Relaxed structures from a DFT study of interstitial F at the (112)[1-10] symmetric tilt grain boundary in C11b MoSi2

They can include metastable forms and reference structures, such as a clean host or a free molecule. Learned potentials proposed many of the starting structures, and made any amorphous part.

A slab (1 F, 56 Mo and 112 Si atoms), relaxed in r2SCAN with the first 20 atoms held:
169
Lattice="9.056 0 0 4.528 9.0347 0 0 0 40.27" pbc="T T F"
Si 5.659 2.78 17.809
Si 10.187 2.78 17.809
Si 5.659 7.297 17.809
Si 10.187 7.297 17.809
Si 3.395 4.061 18.023
Si 7.923 4.061 18.023
Si 7.923 8.578 18.023
Si 12.451 8.578 18.023
Mo 1.131 0.563 19.155
Mo 5.659 0.563 19.155
Mo 5.659 5.081 19.155
Mo 10.187 5.081 19.155
Si 3.395 4.065 20.284
Si 7.923 4.065 20.284
Si 7.923 8.582 20.284
Si 12.451 8.582 20.284
Si 5.659 2.782 20.499
Si 10.187 2.782 20.499
Si 5.659 7.3 20.499
Si 10.187 7.3 20.499
Si 3.396 2.139 6.498
Si 7.924 2.139 6.498
Si 3.396 6.656 6.498
Si 7.924 6.656 6.498
Mo 5.66 2.809 7.292
Mo 10.188 2.809 7.292
Mo 5.66 7.326 7.292
Mo 10.188 7.326 7.292
Si 3.396 3.993 7.931
Si 7.924 3.993 7.931
Si 7.924 8.511 7.931
Si 12.452 8.511 7.931
Si 1.132 0.597 8.425
Si 5.66 0.597 8.425
Si 5.66 5.115 8.425
Si 10.188 5.115 8.425
Mo 3.396 1.732 9.191
Mo 7.924 1.732 9.191
Mo 3.396 6.249 9.191
Mo 7.924 6.249 9.191
Si 5.66 2.846 9.805
Si 10.188 2.846 9.805
Si 5.66 7.364 9.805
Si 10.188 7.364 9.805
Si 3.396 3.994 10.47
Si 7.924 3.994 10.47
Si 7.924 8.511 10.47
Si 12.452 8.511 10.47
Mo 1.132 0.601 11.131
Mo 5.66 0.601 11.131
Mo 5.66 5.119 11.131
Mo 10.188 5.119 11.131
Si 3.396 1.725 11.763
Si 7.923 1.725 11.763
Si 3.396 6.242 11.763
Si 7.923 6.242 11.763
Si 5.659 2.868 12.448
Si 10.187 2.868 12.448
Si 5.659 7.385 12.448
Si 10.187 7.385 12.448
Mo 3.395 3.997 13.074
Mo 7.923 3.997 13.074
Mo 7.923 8.514 13.074
Mo 12.451 8.514 13.074
Si 1.131 0.598 13.729
Si 5.659 0.598 13.729
Si 5.659 5.115 13.729
Si 10.187 5.115 13.729
Si 3.395 1.743 14.412
Si 7.923 1.743 14.412
Si 3.395 6.261 14.412
Si 7.923 6.261 14.412
Mo 5.659 2.866 15.064
Mo 10.187 2.866 15.064
Mo 5.659 7.384 15.064
Mo 10.187 7.384 15.064
Si 3.395 4.001 15.598
Si 7.923 4.001 15.598
Si 7.923 8.519 15.598
Si 12.451 8.519 15.598
Si 1.131 0.605 16.402
Si 5.659 0.605 16.402
Si 5.659 5.122 16.402
Si 10.187 5.122 16.402
Mo 3.395 1.738 16.955
Mo 7.923 1.738 16.955
Mo 3.395 6.256 16.955
Mo 7.923 6.256 16.955
Mo 3.395 1.742 21.354
Mo 7.923 1.741 21.355
Mo 3.395 6.258 21.354
Mo 7.923 6.258 21.354
Si 1.131 0.605 21.904
Si 5.659 0.605 21.903
Si 5.659 5.123 21.904
Si 10.187 5.123 21.904
Si 3.395 4.003 22.709
Si 7.923 4.003 22.709
Si 7.922 8.519 22.709
Si 12.451 8.52 22.71
Mo 5.659 2.867 23.244
Mo 10.186 2.867 23.245
Mo 5.659 7.384 23.245
Mo 10.186 7.384 23.244
Si 3.394 1.746 23.895
Si 7.923 1.746 23.898
Si 3.395 6.264 23.897
Si 7.922 6.263 23.897
Si 1.13 0.598 24.575
Si 5.659 0.598 24.572
Si 5.658 5.116 24.574
Si 10.186 5.116 24.575
Mo 3.394 3.999 25.235
Mo 7.922 3.998 25.238
Mo 7.922 8.514 25.237
Mo 12.45 8.515 25.239
Si 5.659 2.877 25.861
Si 10.185 2.876 25.861
Si 5.658 7.392 25.864
Si 10.187 7.392 25.858
Si 3.395 1.727 26.535
Si 7.922 1.727 26.549
Si 3.395 6.246 26.55
Si 7.921 6.243 26.549
Mo 1.13 0.607 27.175
Mo 5.658 0.607 27.172
Mo 5.657 5.122 27.174
Mo 10.186 5.123 27.175
Si 3.394 4.003 27.836
Si 7.921 4.001 27.843
Si 7.921 8.516 27.835
Si 12.452 8.519 27.844
Si 5.659 2.853 28.501
Si 10.183 2.852 28.496
Si 5.659 7.372 28.524
Si 10.187 7.362 28.493
Mo 3.395 1.734 29.12
Mo 7.919 1.734 29.144
Mo 3.395 6.245 29.139
Mo 7.92 6.238 29.134
Si 1.123 0.611 29.802
Si 5.668 0.599 29.789
Si 5.66 5.128 29.794
Si 10.181 5.133 29.818
Si 7.924 8.491 30.45
Si 3.386 3.993 30.459
Si 7.925 3.983 30.481
Si 12.447 8.498 30.47
Mo 5.656 2.846 31.087
Mo 10.187 2.854 31.087
Mo 5.653 7.401 31.06
Mo 10.178 7.378 31.05
Si 3.448 1.716 31.702
Si 7.912 1.712 31.874
Si 7.904 6.247 31.85
Si 3.377 6.286 31.868
Si 5.617 5.133 32.343
Si 5.686 0.545 32.377
Si 1.136 0.571 32.372
Si 10.199 5.114 32.444
Mo 3.38 3.917 32.953
Mo 7.904 3.957 32.981
Mo 7.961 8.524 32.968
Mo 12.424 8.447 33.086
Si 10.131 7.497 33.645
Si 10.06 2.984 33.696
Si 5.659 3.226 33.726
Si 2.896 1.618 34.077
F 13.17 8.497 34.828

A slab (56 Mo and 112 Si atoms), relaxed in r2SCAN with the first 20 atoms held:
168
Lattice="9.056 0 0 4.528 9.0347 0 0 0 40.27" pbc="T T F"
Si 5.659 2.78 17.809
Si 10.187 2.78 17.809
Si 5.659 7.297 17.809
Si 10.187 7.297 17.809
Si 3.395 4.061 18.023
Si 7.923 4.061 18.023
Si 7.923 8.578 18.023
Si 12.451 8.578 18.023
Mo 1.131 0.563 19.155
Mo 5.659 0.563 19.155
Mo 5.659 5.081 19.155
Mo 10.187 5.081 19.155
Si 3.395 4.065 20.284
Si 7.923 4.065 20.284
Si 7.923 8.582 20.284
Si 12.451 8.582 20.284
Si 5.659 2.782 20.499
Si 10.187 2.782 20.499
Si 5.659 7.3 20.499
Si 10.187 7.3 20.499
Si 3.395 2.139 6.498
Si 7.923 2.139 6.498
Si 3.395 6.657 6.498
Si 7.923 6.657 6.498
Mo 5.659 2.809 7.292
Mo 10.187 2.809 7.292
Mo 5.659 7.327 7.292
Mo 10.187 7.327 7.292
Si 3.395 3.994 7.931
Si 7.923 3.994 7.931
Si 7.923 8.511 7.931
Si 12.451 8.511 7.931
Si 1.131 0.598 8.425
Si 5.659 0.598 8.425
Si 5.659 5.115 8.425
Si 10.187 5.115 8.425
Mo 3.395 1.732 9.191
Mo 7.923 1.732 9.191
Mo 3.395 6.25 9.191
Mo 7.923 6.25 9.191
Si 5.659 2.846 9.805
Si 10.187 2.846 9.805
Si 5.659 7.364 9.805
Si 10.187 7.364 9.805
Si 3.395 3.994 10.47
Si 7.923 3.994 10.47
Si 7.923 8.511 10.47
Si 12.451 8.511 10.47
Mo 1.131 0.601 11.131
Mo 5.659 0.601 11.131
Mo 5.659 5.119 11.131
Mo 10.187 5.119 11.131
Si 3.395 1.725 11.763
Si 7.923 1.725 11.763
Si 3.395 6.243 11.763
Si 7.923 6.243 11.763
Si 5.659 2.868 12.448
Si 10.187 2.868 12.448
Si 5.659 7.386 12.448
Si 10.187 7.386 12.448
Mo 3.395 3.997 13.073
Mo 7.923 3.997 13.073
Mo 7.923 8.515 13.073
Mo 12.451 8.515 13.073
Si 1.131 0.598 13.729
Si 5.659 0.598 13.729
Si 5.659 5.115 13.729
Si 10.187 5.115 13.729
Si 3.395 1.743 14.412
Si 7.923 1.743 14.412
Si 3.395 6.261 14.412
Si 7.923 6.261 14.412
Mo 5.659 2.867 15.064
Mo 10.187 2.867 15.064
Mo 5.659 7.384 15.064
Mo 10.187 7.384 15.064
Si 3.395 4.002 15.598
Si 7.923 4.002 15.598
Si 7.923 8.519 15.598
Si 12.451 8.519 15.598
Si 1.131 0.605 16.402
Si 5.659 0.605 16.402
Si 5.659 5.122 16.402
Si 10.187 5.122 16.402
Mo 3.395 1.738 16.955
Mo 7.923 1.739 16.955
Mo 3.395 6.256 16.955
Mo 7.923 6.256 16.955
Mo 3.394 1.742 21.354
Mo 7.922 1.742 21.355
Mo 3.394 6.259 21.354
Mo 7.922 6.259 21.355
Si 1.13 0.606 21.904
Si 5.658 0.606 21.903
Si 5.658 5.124 21.903
Si 10.186 5.124 21.903
Si 3.394 4.004 22.709
Si 7.922 4.004 22.709
Si 7.921 8.52 22.709
Si 12.45 8.521 22.71
Mo 5.658 2.868 23.245
Mo 10.185 2.868 23.245
Mo 5.657 7.386 23.245
Mo 10.185 7.386 23.245
Si 3.393 1.748 23.895
Si 7.921 1.747 23.898
Si 3.394 6.265 23.897
Si 7.921 6.264 23.897
Si 1.129 0.6 24.576
Si 5.657 0.599 24.572
Si 5.657 5.118 24.574
Si 10.185 5.118 24.574
Mo 3.393 4.001 25.235
Mo 7.921 4 25.238
Mo 7.921 8.517 25.237
Mo 12.449 8.518 25.239
Si 5.657 2.879 25.86
Si 10.184 2.878 25.861
Si 5.657 7.395 25.864
Si 10.185 7.394 25.86
Si 3.393 1.729 26.535
Si 7.92 1.731 26.548
Si 3.393 6.248 26.548
Si 7.919 6.246 26.548
Mo 1.128 0.61 27.176
Mo 5.656 0.609 27.175
Mo 5.654 5.126 27.174
Mo 10.186 5.128 27.176
Si 3.392 4.006 27.834
Si 7.919 4.005 27.841
Si 7.917 8.518 27.835
Si 12.451 8.522 27.839
Si 5.657 2.858 28.498
Si 10.181 2.855 28.495
Si 5.656 7.377 28.522
Si 10.181 7.367 28.501
Mo 3.394 1.736 29.121
Mo 7.918 1.737 29.142
Mo 7.919 6.242 29.135
Mo 3.39 6.251 29.142
Si 1.128 0.617 29.815
Si 5.663 0.601 29.781
Si 5.66 5.134 29.79
Si 10.178 5.137 29.807
Si 3.385 3.999 30.456
Si 7.92 3.988 30.478
Si 7.922 8.491 30.454
Si 12.446 8.502 30.467
Mo 5.647 2.859 31.081
Mo 10.188 2.862 31.082
Mo 5.667 7.399 31.061
Mo 10.173 7.381 31.074
Si 3.433 1.725 31.695
Si 7.927 1.737 31.849
Si 3.386 6.279 31.852
Si 7.904 6.252 31.851
Si 5.673 0.591 32.334
Si 5.613 5.138 32.34
Si 1.092 0.562 32.417
Si 10.184 5.107 32.392
Mo 3.367 3.93 32.954
Mo 7.894 3.956 32.979
Mo 7.964 8.531 32.984
Mo 12.399 8.482 32.964
Si 10.063 3.025 33.692
Si 5.641 3.244 33.734
Si 10.167 7.686 33.719
Si 2.869 1.622 34.056
